Crystal	Space group	System	Theory	Remark	Result
rhombohedral LaAlO3	R-3c	Co on Al's site, net spin 0 μB at charge 0 and 1 μB at charge -1, in a metastable form at charge -1	HSE06	a lower electronic state was found	E(−1/0) - E_VBM 3.17 eV; E_CBM - E(−1/0) 2.29 eV
interstitial hydrogen in amorphous indium gallium zinc oxide (In:Ga:Zn = 4:1:1)	-	realization no. 3 of the 174-atom cell	HSE06 (relaxed in HSE06) + transition-state theory with r2SCAN prefactors	a learned potential made the glass; the activation energy is too high, to judge by measurements	common logarithm of the defect's diffusion coefficient in cm² s⁻¹, charge state +1, 100 °C -17.4; common logarithm of the defect's diffusion coefficient in cm² s⁻¹, charge state +1, 200 °C -14.2; common logarithm of the defect's diffusion coefficient in cm² s⁻¹, charge state +1, 300 °C -12.1; common logarithm of the defect's diffusion coefficient in cm² s⁻¹, charge state +1, 400 °C -10.6
atomic N adsorbed on Ge(100)-(2×1), with one SH and one H on each dimer, and every SH on the same side of the row	-	coverage 0.78 per nm²	r2SCAN+rVV10	not checked against measurements; at best metastable, as a reacted form is lower in r2SCAN+rVV10; a bond of the surface opens	ΔE_ads (negative means binding) -3.34 eV; adsorption energy with respect to 1/2 N2(g) 1.46 eV
CH3OH(a) → CH2OH(a) + H(a) on Ru(0001) precovered with 2.9 trimethylenemethane/nm²	-	1.02 nm² cell, tmm: trimethylenemethane	RPBE//rev-vdW-DF2	not checked against measurements	ΔE_rxn (species adsorbed separately) 1.38 eV
cyclo[C(CHCH2)CHCHCHCH]* → cyclo[C(CHCH)CHCHCHCH]* + H* on the Ni/Si-terminated NiSi(010) surface (axes b < a < c)	-	-	harmonic transition-state theory on RPBE//rev-vdW-DF2	-	log10 kf(200 °C) in s⁻¹ -5.0; log10 kf(300 °C) in s⁻¹ -1.8; log10 kf(400 °C) in s⁻¹ 0.4; log10 of the reverse rate constant in s⁻¹ at 300 °C, per site at unit coverages 3.5
MgZn7Se8	F-43m	interstitial Pd, an ordered alloy	HSE06	-	Pd–Zn nearest-neighbour bond length for charge +1 2.65 Å; Pd–Zn nearest-neighbour bond length for charge 0 2.50 Å
cubic Y2O3	Ia-3	N on O's site next to a vacancy of Y, charge +1, spin 1/2, on the Y site with 6 O at a mean 2.28 Å, about C1 symmetry, nucleus: Y with 6 O at 2.22 to 2.43 Å, 3.62 Å from the atom with the most spin	PBEsol on HSE06 geometries	the isotropic part lacks core polarization	⁸⁹Y isotropic hyperfine coupling constant 1.27 MHz; anisotropic ⁸⁹Y hyperfine parameter b (A∥ = a + 2b) -0.10 MHz
2D PbSnTe2 (SnS prototype), top Sn+Te, bottom Pb+Te	-	lowest form kept from a search in a 2×2 cell, on the polar form's lattice, space group Pm	r2SCAN+rVV10	not checked against measurements; only roughly relaxed, and may have returned to the polar or another known form	energy relative to the polar phase 0.00 meV per 4-atom cell; absolute electrostatic potential step across it 0.35 V; geometric thickness (between the outermost planes of atomic centers) 3.15 Å
the reaction CuI* + H* → Cu* + HI* on Al/Cu-terminated θ-CuAl2(101)	-	-	harmonic transition-state theory on rev-vdW-DF2	this method missed its lab check on barriers; only an estimate, as no saddle converged	log10 of the forward rate constant in s⁻¹ at 200 °C, per site at unit coverages -4.6; log10 of the forward rate constant in s⁻¹ at 300 °C, per site at unit coverages -1.6; log10 of the forward rate constant in s⁻¹ at 400 °C, per site at unit coverages 0.6; log10 of the reverse rate constant in s⁻¹ at 300 °C, per site at unit coverages 11.4
the reaction Si3H8* → SiH3SiH2SiH2* + H* on Si-terminated tetragonal WSi2(112) precovered with 4.8 CH3 per nm²	-	1.24 nm² cell	rev-vdW-DF2	not checked against measurements	ΔE_rxn (species adsorbed separately) -0.01 eV
wurtzite GaN	P63mc	As on N's site next to Fe on Ga's site, charge +1, spin 2, about C3v symmetry, nucleus: Ga with 3 N at 1.92 to 1.93 Å and 1 As at 2.32 Å, 3.83 Å from the atom with the most spin, mean of 3 alike	PBEsol on HSE06 geometries	may be spin-contaminated	nuclear quadrupole coupling constant (NQCC) of gallium-69 20.9 MHz; spin-up minus spin-down electron count in the atom's Voronoi cell 0.017 electrons
formerly bare VN(100) after exchanging 3.0 N per nm² for Cl at 3 Cl per N	-	lateral cell area of 0.67 nm²	r2SCAN+rVV10	a rebuilt layer, which a real surface needn't reach; its electronic state is in doubt	average Bader charge before modification on lifted surface V bonded to 4 added Cl 1.71 e; mean q_Bader(V) after modification, lifted surface V bonded to 4 added Cl atoms 1.66 e
monoclinic HfO2	-	In–Si complex (In_Hf–Si_Hf), charge -1, atom: O with 1 Si at 1.63 Å, 1 Hf at 2.04 Å and 1 In at 2.23 Å, 1.6 Å from the defect	r2SCAN ΔSCF	such values missed their lab check	O 1s binding energy shift with respect to the corresponding site in the pristine bulk 0.61 eV; O 1s BE shift referenced to the mean over O sites in the pristine host 0.36 eV; initial-state O 1s binding-energy shift with respect to the corresponding site in the pristine crystal 0.15 eV; screening contribution to the O 1s binding-energy shift with respect to the corresponding site in the pristine crystal 0.46 eV
one Hf atom on a free-standing octahedral (1T) TiS2 monolayer missing one S atom from its upper face	-	-	RPBE on r2SCAN+rVV10 geometries	not checked against measurements; the atom pulls one of the sheet's from its place; a trap on the path costs more to leave; from below, a trap on the path costs more to leave	ΔE‡ for downward passage through the sheet, relative to the landing site on the upper face 0.85 eV; energy barrier for penetration through the sheet from below, measured from the landing site 0.83 eV
subsurface interstitial O under the Si-terminated hexagonal MoSi2(10-11) surface	-	the most weakly bound atom of an adsorbed layer of 9.8 O atoms/nm² (7 per cell), with the others left on the surface, most stable site up to 2.15 Å deep	rev-vdW-DF2	this method missed its lab check on pure metals; the layer reconstructs the surface, and other reconstructions may be lower; a whole plane shifted sideways, so it may depend on the slab's size; metastable, as a structure with a displaced host atom lies lower	ΔE relative to on-surface O 1.18 eV
a-GaZnO (Ga:Zn = 5:1)	-	O atom (bonded to 2 Ga and 1 Zn; 2.77 Å from the defect) at an O vacancy holding two H (charge 0; as two H on metals; the missing O was bonded to 3 Ga; nearest metals Ga at 1.9 Å, Ga at 2.1 Å, Ga at 2.6 Å, Ga at 3.0 Å and Ga at 3.4 Å)	HSE06 on r2SCAN geometries	such values missed their lab check; a learned potential made the glass; the sign means little, as η is near 1	C_Q(¹⁷O) -5.49 MHz